{"compound": "low-density a-InGaZnO4 (4.75 g/cm³) with interstitial H", "system": "168-atom cell, configuration 5", "method": "HISS + transition-state theory with r2SCAN prefactors", "remark": "a learned potential made the glass; the activation energy is too high, to judge by measurements", "log₁₀(D / cm² s⁻¹) at 100 °C for EF = E_CBM, including trapping at q = -1": -22.3, "log₁₀(D / cm² s⁻¹) at 200 °C for EF = E_CBM, including trapping at q = -1": -17.8, "log₁₀(D / cm² s⁻¹) at 300 °C for EF = E_CBM, including trapping at q = -1": -14.9, "log₁₀(D / cm² s⁻¹) at 400 °C for EF = E_CBM, including trapping at q = -1": -12.9}